With r²SCAN+U, we obtain for CrHfTiO₆ (P4₂nm) a local magnetic moment on Cr of 1.77 μB and a local magnetic moment on Ti of 0.04 μB.
Calculations on ThIr2 (Fd-3m) with r2SCAN yield an average Bader volume per Th atom of 19.4 Å^3 and an average Bader volume per Ir atom of 18.6 Å^3.
Calculations on Cs₂HgWCl₆ (R-3m) with r²SCAN+U+rVV10 yield a magnitude of ms(W) with SOC of 1.22 μB.
With r2SCAN, we obtain for Pt₄Ag₇ (Cm) an electron occupation of the 5d subshell per platinum atom of 9.2, a band center ε_5d − EF of occupied Pt states of -2.54 eV, an electron occupation of the 4d subshell per silver atom of 9.8 and a band center ε_4d − EF of occupied Ag states of -4.53 eV.